Calculated properties

Q: What does DFT-r2SCAN give for an O atom (bonded to 4 In; 3.11 Å from the defect) at an O vacancy (charge 0; the missing O was bonded to 4 In; nearest metals In at 1.9 Å, In at 2.1 Å, In at 2.3 Å, In at 2.8 Å and In at 3.9 Å) in In2O3 in the amorphous state (remark: not checked against measurements; a learned potential made the glass; the structure isn't a minimum in HSE06; it may ionize in a larger cell; with the core hole its sign may differ)?
A: The O 1s BE shift (initial state only) vs. mean O BE of the defect-free film is -0.18 eV and the initial-state O 1s core-level shift (CLS) from the same atom's binding energy in the pristine structure is 0.15 eV.

Q: What does HSE06 ΔSCF give for a Si atom (bonded to 4 O at 1.61 to 1.63 Å; bonded to the added O; 5.7 Å into the amorphous SiO2 from the other interface) at a Si dangling bond (backed by three O) with added OH (charge 0; 5.4 Å into the amorphous SiO2 from the interface) in a stack of nitrided SiO2 film on the Si(001) substrate (remark: atoms' shifts narrowly missed their lab check; one small model of the interface; the frozen core made Si's shifts 12% too large in test molecules)?
A: The Si 2p chemical shift relative to the same atom in the absence of the defect is 0.43 eV.

Task: estimate the DFT-r2SCAN result for the recoil ejection of HfCl4 from the surface of initially bare amorphous HfO2, then modified (O replaced by 2 Cl: 2.5 per nm²) (kick along the outward normal to the group HfCl4 as a whole with ligands that it shared with its neighbours, which has 2 Hf-O and 4 Cl-Hf bonds to the surface and whose Hf lies 2.38 Å below the highest atom, 1.19 nm² cell at 0 K) (remark: a learned potential made the glass).
Answer: average net atomic charge (Bader) per O atom bonded to it before the recoil is applied -1.25 e

Task: estimate the DFT-r2SCAN result for a (11-20) slab of SiO2 in P3_121 (α-quartz structure, 17.2 Å slab, relaxed in the 1×1 cell, a corrugated cut whose sides interlock by 1.41 Å, with O outermost on both sides, on one of the slab's two faces, for the O atom 0.53 Å below the outermost atom) (remark: may depend on the slab's thickness; the slab may have begun to change phase, so it may depend on the thickness; the clean faces are a reconstruction, which may need heat to form).
Answer: vertical shift from the bulk lattice site (positive towards the vacuum) -1.76 Å, in-plane shift Δr∥ from the bulk lattice site 1.81 Å, partial charge from Bader analysis -1.62 e and d_min(O-Si) 1.65 Å

Q: What does DFT-r2SCAN give for a Zn atom (bonded to 4 O at 1.92 to 1.99 Å) in amorphous phase of In-Ga-Zn-O with 1:2:1 cation stoichiometry (melt-quench model no. 5, without defects) (remark: such values missed their lab check; a learned potential made the glass)?
A: The ⁶⁷Zn quadrupole coupling constant (C_Q) is 17.3 MHz and the electric field gradient asymmetry parameter is 0.28.

Task: estimate the r²SCAN+rVV10 result for the ligand transfer F* + Zn(C2H5)2 → C2H5* + ZnF(C2H5), which hands C2H5 to a top Al atom (originally bonded to 2 O and 2 F) on amorphous Al2O3 surface with an F coverage of 7.2 nm⁻² (A = 1.11 nm² per surface cell) (remark: not checked against measurements; one patch of a glass that a learned potential made; the surface is metastable, as it has a lower form).
Answer: most strongly bound state energy found, relative to the isolated reactants -1.38 eV and ΔE (most strongly bound state found → separated products) 2.04 eV

Q: What does DFT-r2SCAN give for interstitial indium (In_i) diffusion in cubic Y2O3 (path: the lowest for long-range travel, charge +1) (remark: not checked against measurements)?
A: The ΔP_min, lowest principal value of the transition-state elastic dipole tensor less the orientational average of the ground-state one (P > 0 for expansion) is 0.3 eV, the ΔP2 (ΔP1 ≤ ΔP2 ≤ ΔP3), principal values of the saddle-point elastic dipole minus the orientation-averaged ground-state dipole, positive = expansive is 5.0 eV and the max. principal value of the migration dipole tensor, transition state minus orientational average of the ground state (> 0 for expansion) is 7.9 eV.

Q: What does r²SCAN+rVV10 give for vacancy-compensated Ba-doped Pca2₁ Hf0.5Zr0.5O2, Ba on 6.25% of cation sites and vacancies on 3.12% of O sites (ε = 0% (biaxial), (001) film, Hf15Zr15Ba2O62 SQS supercell, uniform P reversal along the tetragonal-mediated path) (remark: not checked against measurements; the tetragonal structure is distorted; the reversed state isn't stable)?
A: The barrier to reach the tetragonal phase is 41.9 meV per formula unit.

Task: estimate the DFT-HSE06 result for an In atom (bonded to 4 O at 2.15 to 2.28 Å; 1.9 Å from the defect's centre; 4.1 Å into the amorphous InGaZn4O7 from the interface) at an O vacancy (charge 0; 5.5 Å into the amorphous InGaZn4O7 from the interface) in a stack of a-HfO2/a-InGaZn4O7 stack (remark: one small model of the interface).
Answer: In IAO charge (ground state) 0.51 e

Q: What does TASK give for Sn_Zn point defect close to the interface of amorphous Al2O3 on amorphous InGaZn4O7 (a-InGaZn4O7 side, 2.7 Å from interface 2, site with 4 O nearest neighbors) (remark: one site in one model; shallow levels aren't counted)?
A: The equilibrium charge state for EF = E_VBM of a-InGaZn4O7 is 2 e and the q(EF = E_CBM), a-InGaZn4O7 is 0.00 e.

Task: estimate the DFT-r2SCAN result for an O atom (bonded to 1 In and 3 Zn; 3.06 Å from the defect) at interstitial H (charge -1; as H on metal; nearest metals Zn at 1.7 Å, In at 1.9 Å, In at 3.1 Å, Zn at 3.2 Å and In at 3.2 Å) in amorphous phase of In-Ga-Zn-O with 4:1:1 cation stoichiometry (remark: such values missed their lab check; a learned potential made the glass; usually not the lowest form at this charge).
Answer: ¹⁷O quadrupolar coupling constant C_Q -1.39 MHz and electric field gradient asymmetry parameter 0.69

Q: What does DD-r²SCAN give for In on P's site in zinc-blende InP in F-43m (in its lowest form at each charge) (remark: the spin is unsure)?
A: The E(0/-) - E_VBM is 1.02 eV, the pressure coefficient of the (0/-1) charge transition level with respect to the valence band edge is 3 meV/GPa and the pressure coefficient of EC − ε(0/-1) is 84 meV/GPa.

Q: What does CCSD(T)//ωB97X-D3(BJ) give for the gas-phase dissociative electron attachment e⁻ + Rh(NH2)(chd) → Rh(chd)⁻ + NH2 (chd: 1,3-cyclohexadiene) (remark: not checked against measurements; some of this molecule's thresholds have a large triples correction)?
A: The thermochemical threshold at 0 K is 3.18 eV.

Q: What does DD-PBE0 on HSE06 geometries give for the point defect Ta_Al in wurtzite AlN in P6_3mc (charge state 0, S = 1, approximately C_3v symmetry)?
A: The sum of Al atomic spin populations is 0.27 electrons, the sum of N atomic spin populations is 0.45 electrons and the sum of Ta atomic spin populations is 1.29 electrons.

Q: What does DFT-r2SCAN give for BeO in P63mc (wurtzite structure, in tension along [0001], other stresses relaxed)?
A: The transverse strain along [2-1-10] at 1% tensile strain is -0.1 %, the transverse strain along [2-1-10] at 2.5% tensile strain is -0.3 %, the transverse strain along [2-1-10] at 5% tensile strain is -0.6 %, the transverse strain along [2-1-10] at 7.5% tensile strain is -0.8 %, the transverse strain along [2-1-10] at 8.8% tensile strain is -0.8 % and the transverse strain along [2-1-10] at 10% tensile strain is -0.9 %.

Q: What does DFT-PBEsol give for layered hexagonal (held flat) AlN with Sr on 8.33% of the cation sites and Ge on 8.33% of the cation sites (stress-free, one quasi-random Al40Sr4Ge4N48 cell) (remark: not checked against measurements)?
A: The lattice constant a is 3.386 Å and the cell parameter c is 4.283 Å.

Task: estimate the r²SCAN+rVV10 result for a supported Fe_4 cluster on a single layer of MoSe2 (best structure from the search, no reaction with the substrate) (remark: this method missed its lab check; rests on an intact structure that is metastable against reacting with the surface).
Answer: energy gain per atom on clustering of isolated adatoms (positive if clustering is favorable) 0.84 eV, reaction energy for cluster(N) → cluster(N−1) + isolated adatom, all adsorbed 1.71 eV, energy per atom relative to the bulk metal 2.38 eV, cluster binding energy per atom with respect to atoms in vacuum (> 0 if bound) 2.50 eV and E_2 + E_2 − EN (adsorbed clusters, N the total number of atoms) 2.68 eV

Task: estimate the HSE06 on r²SCAN geometries result for an In atom (neighbours O at 2.09, 2.12, 2.13, 2.26, 2.35 and 2.62 Å; nearest metal Ga at 3.10 Å; 5.3 Å from the defect) at an O vacancy (charge +1; the missing O was bonded to 1 In and 2 Ga; nearest metals Ga at 2.0 Å, In at 2.0 Å, Ga at 2.5 Å, Ga at 3.0 Å and Ga at 3.4 Å) in amorphous oxide of In and Ga in the atomic ratio 1:2 (remark: not checked against measurements; a learned potential made the glass; this method's Ga and In couplings were 30 to 70% too small in two measured radicals; the isotropic part lacks core polarization; this form is never the stable one in HSE06).
Answer: A_iso(¹¹⁵In) 82.4 MHz, principal hyperfine parameter Aii of ¹¹⁵In (smallest in magnitude) 81.1 MHz, intermediate-magnitude principal value of the ¹¹⁵In hyperfine tensor 81.2 MHz and A_max(¹¹⁵In) (hyperfine principal value of largest magnitude) 84.7 MHz

Task: estimate the RPBE on r²SCAN geometries result for the point defect Be_N in Ta2N in P-31m (most favorable crystallographically distinct site, rich conditions limited only by the pure elements or spontaneous vacancies, no other intermetallics or compounds included) (remark: not checked against measurements).
Answer: Be impurity formation energy in the Ta-rich limit, referenced to bulk Be 0.80 eV and Be impurity formation energy in the N-rich limit, referenced to bulk Be 3.16 eV

Task: estimate the LAK on r²SCAN geometries result for a Ga atom (bonded to 4 O; 3.91 Å from the defect) at an O vacancy with one H 2.6 Å away (charge -1; as H on metal; the missing O was bonded to 3 In; the metals nearest to the vacant site are In at 1.6 Å, In at 2.2 Å, In at 2.5 Å, In at 2.8 Å and Ga at 3.0 Å) in amorphous oxide of In and Ga in the atomic ratio 3:1 (remark: such values missed their lab check; a learned potential made the glass; it may ionize in a larger cell; metals trap two of the electrons, and in HSE06 such forms are almost never as stable as charge +1).
Answer: ⁷¹Ga quadrupole coupling C_Q (eQV_zz/h) 10.5 MHz

Q: What does DFT-r2SCAN give for the titanium–vacancy pair moving on the calcium sublattice in CaF2 in Fm-3m (path: the lowest for long-range travel, charge 0) (remark: not checked against measurements)?
A: The activation energy for migration is 1.74 eV.

Task: estimate the DD-PBE0 on HSE06 geometries result for the (Li_Ga–Va_O) defect complex in β-Ga2O3 (charge +2, spin 1, on the Ga site with 4 O at a mean 1.84 Å and the O site with 3 Ga at a mean 1.91 Å, about Cs symmetry, nucleus: Ga with 6 O at 1.92 to 2.06 Å, 2.02 Å from the atom with the most spin, mean of 2 alike) (remark: the isotropic part lacks core polarization).
Answer: A_iso(⁶⁹Ga) -26.1 MHz and axial hyperfine coupling constant b of ⁶⁹Ga (with A∥ = a + 2b) -0.24 MHz

Q: What does PBEsol on r²SCAN geometries give for beryllium diffusion by exchange with a vacancy in Ni2Al3 in P-3m1 (substitutional on the Ni site, paired with a Ni vacancy, chemical potentials limited by the elemental phases or spontaneous vacancy formation, competing compounds neglected) (remark: the same calculation in r2SCAN missed its lab check; the whole cell distorts, so it may depend on the cell's size; an upper bound; diffusion in real samples may be far faster)?
A: The Ea for diffusion, equilibrium cv, Ni-rich is 4.52 eV and the Ea for diffusion, equilibrium cv, Al-rich is 2.97 eV.

Task: estimate the r²SCAN+rVV10 with HSE06 band edges result for the point defect Ag_Al in ordered AlSb0.5As0.5 in P-4m2 (atomically ordered alloy) (remark: a charge may not be stable).
Answer: E_ZPL (hole capture, initial charge -2) 1.09 eV, Franck-Condon shift dFC for capture of a hole by a center of charge -2 0.12 eV, average phonon energy for hole capture in charge state -2 35 meV, lower bound on the Huang–Rhys factor S for hole capture in charge state -2 3.4, classical barrier for nonradiative hole capture in charge state -2 1.93 eV and FWHM at 300 K of the luminescence from hole capture by a centre of charge -2 0.20 eV